DFT results

Q: What does r2SCAN+D3(BJ) give for a neutral missing Cl atom (site 2 of 3) in TiN3Cl3 (P-1, triclinic) (supercell size: 28 atoms, reference: pure elements)?
A: The E_f is 2.3 eV.

Q: What does vdW-DF2 give for a neutral missing Ta atom in YTa2Ni9 (R-3m, rhombohedral) (supercell size: 36 atoms, reference: pure elements) (remark: doubtful: it includes the strain energy of another functional's geometry)?
A: The E_f is 0.9 eV.

Q: What does r2SCAN+rVV10 give for a neutral Mg vacancy in MgScPd6 (P4/mmm) (32-atom cell, from the pure elements)?
A: The E_f is 3.3 eV.

Q: What does LDA give for a neutral Bi antisite on the Se site (site 5 of 6) in β-KP2BiSe6 (supercell size: 40 atoms, reference: pure elements) (remark: doubtful: it includes the strain energy of another functional's geometry)?
A: The E_f is 1.3 eV.

Q: What does SCAN give for a neutral Ag vacancy in YAg4Al8 (C2/m) (26-atom cell, from the pure elements) (remark: doubtful: it includes the strain energy of another functional's geometry)?
A: The E_f is 0.5 eV.

Q: What does PET-OMat-S (machine-learned potential) give for a neutral missing Se atom (next to 4 Sr and 2 Y) in Sr4YSe5 (I4/m, tetragonal) (supercell size: 30 atoms, reference: pure elements)?
A: The E_f is 4.6 eV.

Task: estimate the PET-OMAD-S (machine-learned potential) result for a neutral missing Al atom (site 1 of 3) in Sr2CaAl9 (R-3m, rhombohedral) (supercell size: 48 atoms, reference: pure elements).
Answer: E_f 1.2 eV

Q: What does MACE-MPA-0+D3(BJ) (machine-learned potential) give for a neutral missing O atom (site 3 of 3) in PtS2O8 (C2/m, monoclinic) (supercell size: 33 atoms, reference: pure elements)?
A: The E_f is 2.5 eV.

Task: estimate the PET-OMat-S (machine-learned potential) result for a neutral Au antisite on the Ru site in Sc3Ru2Au (P4/mmm, tetragonal) (supercell size: 24 atoms, reference: pure elements).
Answer: E_f -0.5 eV

Q: What does HSE06 give for a neutral Sn antisite on the Zn site in zinc metastannate (Pnc2, orthorhombic) (supercell size: 40 atoms, reference: pure elements) (remark: doubtful: it includes the strain energy of another functional's geometry)?
A: The E_f is 2.8 eV.

Task: estimate the r2SCAN+rVV10 result for a neutral Nb vacancy in AlHfNbO6 (P42nm) (36-atom cell, from the pure elements).
Answer: E_f 17.2 eV

Task: estimate the SevenNet-0 (machine-learned potential) result for a neutral Ge-on-Sn antisite (site 2 of 3) in Sn3Ge2Si3 (Pmm2) (32-atom cell, from the pure elements).
Answer: E_f -0.2 eV

Task: estimate the r2SCAN+D4 result for a neutral native N interstitial in InAlN2 (Pmn2_1, orthorhombic) (supercell size: 32 atoms, reference: pure elements).
Answer: E_f 4.0 eV

Q: What does r2SCAN give for a neutral missing Sb atom in Y6GaSb2 (P31m, trigonal) (supercell size: 27 atoms, reference: pure elements)?
A: The E_f is 4.1 eV.

Q: What does r2SCAN+D3(BJ) give for a neutral missing Te atom (site 2 of 5) in Bi2Sb4Se4Te5 (P1, triclinic) (supercell size: 30 atoms, reference: pure elements)?
A: The E_f is 1.8 eV.

Q: What does MACE-MPA-0 (machine-learned potential) give for a neutral native Rb interstitial in RbScTe2 (P6_3/mmc, hexagonal) (supercell size: 32 atoms, reference: pure elements)?
A: The E_f is 1.6 eV.

Task: estimate the LDA result for a neutral B interstitial in Y8GaSb3Te4 (R-3m, rhombohedral) (supercell size: 32 atoms, reference: pure elements) (remark: doubtful: it includes the strain energy of another functional's geometry).
Answer: E_f 1.8 eV

Q: What does HSE06 give for a neutral Cl vacancy in a sheet of Cu2MoCl6 (36-atom cell, from the pure elements) (remark: doubtful: it includes the strain energy of another functional's geometry)?
A: The E_f is 1.4 eV.

Task: estimate the optB88-vdW result for a neutral Te-on-Sn antisite (next to 5 Se and 1 Te) in Sn2Se3Te (Pm) (24-atom cell, from the pure elements) (remark: doubtful: it includes the strain energy of another functional's geometry).
Answer: E_f 1.0 eV

Task: estimate the r2SCAN result for a neutral Ga-on-Sc antisite (site 1 of 2) in Y3Sc2GaN6 (Cm) (36-atom cell, from the pure elements).
Answer: E_f 4.4 eV

Q: What does r2SCAN give for a neutral missing F atom (2-fold site) in K2NaCdF6 (I4/m, tetragonal) (supercell size: 30 atoms, reference: pure elements)?
A: The E_f is 0.8 eV.

Q: What does PBEsol give for a neutral Co antisite on the Rh site in Mn4RhCo3 (I4/mmm, tetragonal) (supercell size: 32 atoms, reference: pure elements)?
A: The E_f is 0.2 eV.

Task: estimate the HSE06 result for a neutral missing In atom in RbTl2InBr4 (P2/m, monoclinic) (supercell size: 32 atoms, reference: pure elements) (remark: doubtful: it includes the strain energy of another functional's geometry).
Answer: E_f 1.0 eV

Q: What does PBEsol give for a neutral Zr antisite on the Sn site in Zr6RhSn (Pm-3, cubic) (supercell size: 32 atoms, reference: pure elements)?
A: The E_f is 2.0 eV.